Calculations on Si2H6(ads) → SiH3SiH2(ads) + H(ads) on C54 TiSi2(111) (Si termination, CH3CH(CH3)O precoverage 4.4 nm⁻²) (surface cell area 1.36 nm²) with harmonic transition-state theory on rev-vdW-DF2 (remark: this method missed its lab check on clean surfaces' barriers; the surface itself rearranges; the layer rearranges into a lower form than its reference; an adsorbed state may be short-lived; the layer has a lower arrangement that the search missed; counts from the reactant's rearranged layer; the top may be too high, as its layer is in a higher form than the reactant's; the search may have missed a lower arrangement of the layer; the barrier may be far too high, as the top wasn't joined to the reactant; no saddle, as the path falls straight to the products; further bonds break past the saddle) yield a log₁₀ of the forward rate constant kf (s⁻¹) at 200 °C of -0.3, a log₁₀ of the forward rate constant kf (s⁻¹) at 300 °C of 1.3 and a log₁₀ of the forward rate constant kf (s⁻¹) at 400 °C of 2.4.
Calculations on a Zn atom (neighbours O at 1.91, 1.94, 2.09, 2.17 and 2.29 Å; nearest metal Ga at 2.95 Å; 4.87 Å from the defect) at an O vacancy holding one H (charge 0; as H on metal; the missing O was bonded to 1 In, 1 Ga and 2 Zn; nearest metals Ga at 1.8 Å, Zn at 2.1 Å, In at 2.4 Å, Zn at 2.5 Å and Ga at 3.5 Å) in amorphous InGaZnO4 cooled from the melt at 3 K/ps with HSE06 on r2SCAN geometries (remark: not checked against measurements; a learned potential made the glass; it may ionize in a larger cell; the isotropic part lacks core polarization; this form is never the stable one in HSE06) yield a ⁶⁷Zn isotropic hyperfine parameter A_iso of 18.5 MHz, a principal ⁶⁷Zn HFCC (smallest in magnitude) of 17.7 MHz, an intermediate-magnitude ⁶⁷Zn A-tensor principal component of 17.9 MHz and a largest-magnitude ⁶⁷Zn A-tensor principal component of 19.9 MHz.
Calculations on a regular Si-Si bond with added N near the interface of nitrided SiO2 on Si(001) (distance from interface 1 into the Si: 1.2 Å) with HISS (remark: one site in one model; not checked against measurements) yield a passivation reaction energy ΔEr (products minus reactants, N2 molecules as the atom reservoir, EF at mid-gap of Si) of -0.27 eV and a passivation reaction energy ΔEr (products minus reactants, NH3 source, 3/2 H2 by-product, EF at mid-gap of Si) of 0.96 eV.
Calculations on a bilayer of MoSSe (Se-Mo-S from the bottom) on MoSSe (S-Mo-Se from the bottom) sliding from AbA BaB to AbA CbC stacking (sites lettered from the bottom, anions in capitals) with optB86b-vdW (remark: not checked against measurements) yield a lattice constant a (taken from the isolated layer and kept fixed) of 3.225 Å.
Calculations on gaseous Ta(NtBu)F3 (name: (tert-butylimido)trifluorotantalum) with ωB97M-V//ωB97X-D3(BJ) (remark: not checked against measurements) yield a vertical ionization energy of 9.72 eV, an adiabatic IE of 9.14 eV, an EA_ad of 0.69 eV and an anion VDE of 2.08 eV.
Calculations on interstitial H in anatase TiO2 (I41/amd) (charge +1, atom: Ti with 6 O at 1.90 to 2.18 Å, 2.6 Å from the defect) with r2SCAN ΔSCF (remark: such values missed their lab check, which had only other elements) yield a Ti 2p BE shift vs. pristine crystal of 0.16 eV, a Ti 2p BE shift due to initial-state effects, relative to the perfect lattice of 0.15 eV and a core-hole screening component of the titanium 2p XPS chemical shift vs. the defect-free crystal of 0.01 eV.
Calculations on a pair of neutral Ru and Rh atoms in vacuum (lowest-energy electronic solution found, classical scattering integral over the repulsive part of the pair potential, energy as ECM) with scalar-relativistic PBE0 (remark: not checked against measurements) yield a momentum-transport cross section for collisions at 100 eV of 4.45 Å², a momentum-transport cross section for collisions at 300 eV of 3.01 Å², a momentum-transport cross section for collisions at 1000 eV of 1.79 Å² and a momentum-transport cross section for collisions at 3000 eV of 0.980 Å².
Calculations on the gas-phase reaction TaCl4(NEtMe) → TaCl4(NHMe) + C2H4 with transition-state theory on ωB97M-V//PBE0-D3(BJ) (remark: not checked against measurements) yield a log10 of the high-pressure-limit unimolecular rate constant k∞ in s⁻¹ at 200 °C of -15.4, a log10 of the high-pressure-limit unimolecular rate constant k∞ in s⁻¹ at 300 °C of -10.3 and a log10 of the high-pressure-limit unimolecular rate constant k∞ in s⁻¹ at 400 °C of -6.6.
Calculations on gaseous SiH3(NsBu2) (name: (di-sec-butylamino)silane (DSBAS)) with ωB97M-V//ωB97X-D3(BJ) yield an energy of the relaxed cation relative to the cation at the neutral geometry of -0.39 eV.
With HSE06-D3//r2SCAN+rVV10, we obtain for BH3 adsorbed on the α-cristobalite SiO2 (101) surface with 2.4 OSiMe3 nm⁻² and 2.4 OH nm⁻² (coverage 0.61 per nm², reacted: BCH6 (with CH3 from the surface, on Si)) (remark: not checked against measurements; one of several forms of this termination; counts from the monomer, though the vapour can be largely dimers; other products may be lower) an adsorption energy of the reacted state relative to the gas-phase molecule (negative if exothermic) of -0.96 eV.
With harmonic transition-state theory on RPBE//rev-vdW-DF2, we obtain for NH2* + O* → NH* + OH* on CoAl(110) (Al/Co termination) (remark: a lower minimum lies just before the saddle) a log10(kf/s⁻¹) at 200 °C, per site at unit coverages of 4.3, a log10(kf/s⁻¹) at 300 °C, per site at unit coverages of 5.8 and a log10(kf/s⁻¹) at 400 °C, per site at unit coverages of 6.9.
Calculations on the reaction HfH2* + 2 F* → Hf vacancy + HfH2F2(g) at a top Hf atom (originally bonded to 6 F) on HfF4(100) surface (1.52 nm² surface cell) with HSE06-D3(BJ)//r2SCAN+rVV10 (remark: not checked against measurements) yield an E_des of the etch product of 3.31 eV.
Calculations on the reaction IrCl* → Ir* + Cl* on Al/Ir-terminated IrAl(110) with r2SCAN+rVV10//rev-vdW-DF2 (remark: this method puts whole depositions too far uphill) yield a ΔE of reaction with adsorbates at infinite separation of 0.60 eV.
With rev-vdW-DF2//r2SCAN+rVV10, we obtain for the reaction HfCp(NMe2)3 → Hf(C5H5)(NMe2)2* + NMe2* (HfCp(NMe2)3 = (cyclopentadienyl)tris(dimethylamido)hafnium) at a full inhibitor layer of methanesulfonic acid (bound by MeSO3H → CH3SO3* + ½ H2; 5.4 per nm²) on bare Cu(111) slab (1.48 nm² supercell) (remark: not checked against measurements; a surface atom is drawn up, over an unknown barrier; includes a rearrangement of the surface; the inhibitors move aside, over an unknown barrier; the reference layer relaxed to a lower form) an E(adsorbed products) − E(separated reactants) of 0.31 eV.
With optB88-vdW//r2SCAN+rVV10, we obtain for trimethylindium adsorbed on a full inhibitor layer of (dimethylamino)trimethylsilane (bound by SiMe3(NMe2) → SiC5H14N* + ½ H2; 2.0 per nm²) on bare Mo(110) slab (1.54 nm² supercell) (remark: not checked against measurements) a molecular adsorption energy, E(surface + molecule) − E(surface) − E(molecule) of -0.54 eV.
With r²SCAN, we obtain for an O atom (bonded to 1 In, 1 Ga and 1 Zn; 2.84 Å from the defect) at an O vacancy (charge 0; the missing O was bonded to 1 In and 2 Ga; nearest metals Ga at 1.4 Å, Ga at 1.7 Å, In at 2.3 Å, Ga at 3.5 Å and Zn at 3.6 Å) in amorphous 2:3:1 indium-gallium-zinc oxide (remark: not checked against measurements; a learned potential made the glass; with the core hole its sign may differ) an O 1s BE shift (initial state only) vs. mean O BE of the defect-free film of -0.49 eV and a defect-induced initial-state shift in the O 1s binding energy of the same atom of -0.11 eV.
With optB88-vdW//rev-vdW-DF2, we obtain for the reaction cyclo[CCCHCHCH]* → CCHCHCHC* on Si-terminated ZrSi2(021) (axes c < a < b) (remark: the same calculation in rev-vdW-DF2 missed its lab check; the saddle has no imaginary mode on a rigid slab) an activation energy from the adsorbed reactant of 1.07 eV.
With rev-vdW-DF2, we obtain for RhCp(CO)2 adsorbed on Rh(111) precovered with 5.7 NH per nm² (surface cell area 1.57 nm²) (remark: this method missed its lab check on clean surfaces; it may split as it lands) a shift in adsorption energy vs. the clean surface (positive if weaker) of 0.72 eV.
Calculations on the reaction HF(g) → HF(surface, split or whole) on surface obtained by adsorbing 15.1 HF per nm² on bare a-HfO2 (1.20 nm² surface cell) with r2SCAN+rVV10 (remark: not checked against measurements; a rebuilt layer, which a real surface needn't reach; one patch of a glass that a learned potential made) yield a mean energy change of the reaction on going from zero to this coverage of -1.40 eV and a mean energy change of the reaction on going from 10.0 nm⁻² to this coverage of -1.04 eV.
Calculations on Cl on O's site in amorphous In-Ga-Zn oxide (In:Ga:Zn = 4:2:3) (at an O site originally bonded to In at 2.10 Å, In at 2.11 Å, In at 2.18 Å, Fermi level at the conduction band minimum, against ½Cl2 and ½O2) with r²SCAN (remark: a learned potential made the glass; not checked against measurements; one site in one model; may include the glass's own relaxation) yield a formation energy in charge state +1 of 0.84 eV.
Calculations on an intermediate of the gas-phase reaction Hf(CH3O)3Cp + cyclo[OSiH2OSiH2] → Hf(OSiH2OSiH2OCH3)(CH3O)2Cp (singlet, with both the old and the new bonds; second reactant: a molecular model of a siloxane ring of two Si; surface modeled: silica) with ωB97M-V//ωB97X-D3(BJ) (remark: not checked against measurements) yield an enthalpy minus the summed enthalpies of the isolated reactants, all at 298 K of -113.1 kJ/mol.
With PBE0-D3(BJ)//ωB97X-D3(BJ), we obtain for gaseous SiH3(Me-amd) (name: (N,N'-dimethylacetamidinato)silane) (remark: not checked against measurements; the ion is at best metastable; a dipole-bound anion wouldn't show in this basis) an EA_ad of -0.59 eV.
Calculations on La-doped monoclinic HfO2 (P21/c) with La on 12.5% of cation sites and charge-compensating vacancies on 3.12% of O sites (Hf28La4O62 SQS supercell, one configuration, matched to the polar phase's (001) plane at -2% biaxial strain, own lowest-energy orientation) with GGA-PBEsol (remark: not checked against measurements) yield a calculated electronic band gap (counting any defect levels) of 3.74 eV.
Calculations on the gas-phase dissociative ionization e⁻ + SiH3CH2SiH2Me → SiH3CHSiH2CH3⁺ (rearranged) + H + 2 e⁻ (parent molecule: 1,3-disilabutane) with B2GP-PLYP-D3(BJ)//ωB97X-D3(BJ) (remark: not checked against measurements) yield a 0 K thermochemical limit for the reaction of 10.08 eV.
With TASK, we obtain for an O vacancy near the SiO2/4H-SiC(11-20) interface (2.0 Å deep in the a-SiO2 layer measured from interface 1, bonded to 2 Si) (remark: one site in one model; the carrier is trapped on other atoms nearby; the same calculation in HSE06 missed its lab check) an effective correlation energy U for defect charge q = 0 of 2.64 eV.
With r2SCAN-D4/SMD//B3LYP-D4, we obtain for the formation of SiHF(SiH3)(OSiH3) and H2O from SiHF(SiH3)2 and H2O2 in aqueous solution (undissociated species, c = 1 mol/L, pure H2O as implicit solvent only) (remark: checked against only a few measurements) a free-energy change ΔG from reactants to products at 25 °C of -515.2 kJ/mol.
Calculations on a pair of neutral Ca and Co atoms in vacuum (lowest state found, φ defined by V(r) = (Z_1Z_2e²/4πε_0r)φ(r)) with scalar-relativistic r2SCAN (remark: not checked against measurements; r2SCAN's free Co atom has a configuration that isn't the lowest in CCSD(T)) yield a Coulomb screening factor for atoms 1.4 Å apart of 0.000979, a Coulomb screening factor for atoms 1.5 Å apart of 0.000490, a Coulomb screening factor for atoms 1.6 Å apart of 0.000221, a Coulomb screening factor for atoms 1.8 Å apart of -9.83e-05 and a Coulomb screening factor for atoms 2 Å apart of -0.000259.
Calculations on the vapor-phase conversion of SnCl4 and Zn(C2H5)2 into Sn(C2H5)Cl3 and Zn(C2H5)Cl by exchange of ligands with ωB97M-V//ωB97X-D3(BJ) (remark: not checked against measurements) yield a 298 K activation enthalpy for the singlet channel measured from the separated-reactant asymptote of 6.8 kJ/mol.
With CCSD(T)//ωB97X-D3(BJ), we obtain for cleavage of the Ni(CO)2–H2O bond in gas-phase Ni(CO)2(OH2) (remark: not checked against measurements; some of this molecule's thresholds have a large triples correction) a bond dissociation energy at 0 K of 0.65 eV.
Calculations on the gas-phase dissociation NMe2 → NMe + CH3 (parent molecule: dimethylaminyl radical) with CCSD(T)//ωB97X-D3(BJ) (remark: not checked against measurements) yield a bond dissociation energy at 0 K of 3.03 eV.
With r2SCAN+rVV10, we obtain for sphalerite-structure AlN:B (2.08 at.% of cations) (σ = 0, single SQS configuration, Al47BN48) an effective coordination number (ECN) of Al of 4.0, a mean interatomic distance from Al to its bonded neighbors of 1.889 Å, an effective coordination number (ECN) of B of 4.0, a mean interatomic distance from B to its bonded neighbors of 1.672 Å, an effective coordination number (ECN) of N of 4.0 and a mean interatomic distance from N to its bonded neighbors of 1.881 Å.
Calculations on the gas-phase dissociative ionization e⁻ + Fe(dmbd) → Fe + dmbd⁺ + 2 e⁻ (dmbd: 2,3-dimethylbutadiene) with B2GP-PLYP-D3(BJ)//ωB97X-D3(BJ) (remark: not checked against measurements) yield a 0 K thermochemical limit for the reaction of 9.01 eV.